Computed values

crystal & space group & method & result \\
\hline
monoclinic scandium bismuth arsenide (ScBi$_3$As$_4$) & Pm & r2SCAN+rVV10 & density ρ 7.95 g/cc; energy relative to competing phases 118 meV atom⁻¹; atomisation energy per atom 3.33 eV atom⁻¹ \\
Sr9Nb7O24 & R-3 & r²SCAN & density ρ 5.62 g/cc; energy relative to competing phases 24 meV atom⁻¹; atomisation energy per atom 6.34 eV atom⁻¹; total DOS at the Fermi energy 0.11 per eV per atom \\
orthorhombic zinc tantalum nitride (ZnTa$_2$N$_4$) & P2$_1$2$_1$2$_1$ & r²SCAN & density ρ 9.59 g/cc; energy relative to competing phases 25 meV atom⁻¹; atomisation energy per atom 6.22 eV atom⁻¹ \\
NdNi2SbO6 & P63/m, #176 & r2SCAN+U+rVV10 & density ρ 6.77 g/cc; energy relative to competing phases 54 meV atom⁻¹ \\